DFT results

the zirconia(1 0 0) surface [Pca2_1] (film 5.3 angstroms in thickness) was studied in MACE-MPA-0 (machine-learned potential) (remark: doubtful: the cells may differ in a second way, such as a distortion that only some of them made, so their differences needn't come from the stated change), where its surface formation energy equals 0.91 J/m^2. As measured, ZrO2 (amorphous) has a mean surface energy of 0.7 J/m² (surface enthalpy, derived from calorimetric data).
Within PW91, the CuAu-type InMg(1 1 0) surface (film 11.6 angstroms in thickness) (remark: doubtful: it includes the strain energy of another functional's geometry) is found to have a surface formation energy of 0.52 J/m^2.
The (100) surface of GaPO4 [I-4] (7.4 Å film) was studied in DFT-PBE (remark: doubtful: it includes the strain energy of another functional's geometry), where its surface formation energy equals 0.88 J/m^2.
the PtRu3(1 0 0) surface [Imm2] (film 5.4 angstroms in thickness) was studied in DFT-PBEsol, where its surface formation energy equals 3.28 J/m^2.
Within DFT-PBE, the ordered Hf0.5Ti0.5Sb0.5P0.5(11-20) surface [P6_3mc] (film 7.5 angstroms in thickness) is found to have a surface formation energy of 1.49 J/m^2.
Within r2SCAN+D3(BJ), the (010) surface of Ag3SnP7 [P21/m] (5.5 Å film) (remark: doubtful: it includes the strain energy of another functional's geometry) is found to have a surface formation energy of 0.97 J/m^2.
The (110) surface of zinc-blende GaSb [F-43m] (4.4 Å film) was studied in DFT (LDA) (remark: doubtful: it includes the strain energy of another functional's geometry), where its surface formation energy equals 0.54 J/m^2.
Within PET-OMat-S (machine-learned potential), the MoCoGe2(1 0 0) surface [P2_1] (film 4.8 angstroms in thickness) is found to have a surface formation energy of 1.17 J/m^2.
Within DFT-PBEsol, the Hf3C2N(0 1 0) surface [Immm] (film 6.8 angstroms in thickness) is found to have a surface formation energy of 1.93 J/m^2.
the AuCoTi2Ge2(1 0 0) surface [Pmn2_1] (film 7.6 angstroms in thickness) was studied in DFT-PBEsol, where its surface formation energy equals 1.73 J/m^2.
the RuMo2TiN2(1 0 0) surface [Imm2] (film 4.2 angstroms in thickness) was studied in DFT-PBEsol, where its surface formation energy equals 1.96 J/m^2.
Within DFT (LDA), the (100) surface of SnSiO4 [Pmn21] (7.4 Å film) is found to have a surface formation energy of 1.99 J/m^2.
the ordered PtGe0.5Si0.5(0 1 0) surface [Pmc2_1] (film 12.2 angstroms in thickness) was studied in DFT-r2SCAN (remark: doubtful: it includes the strain energy of another functional's geometry), where its surface formation energy equals 1.82 J/m^2.
Within DFT-PBE, the lutetium nickel borocarbide(1 0 0) surface [I4/mmm] (film 5.1 angstroms in thickness) (remark: doubtful: it includes the strain energy of another functional's geometry) is found to have a surface formation energy of 2.30 J/m^2.
Within DFT-PBE, the (11-20) face of silver subfluoride (Ag2F) [P-3m1] (film 4.4 angstroms in thickness) (remark: doubtful: it includes the strain energy of another functional's geometry) is found to have a surface formation energy of 0.67 J/m^2.
the beta-nickel monoaluminide(1 1 0) surface (film 12.3 angstroms in thickness) was studied in DFT-PBEsol (remark: doubtful: it includes the strain energy of another functional's geometry), where its surface formation energy equals 1.83 J/m^2.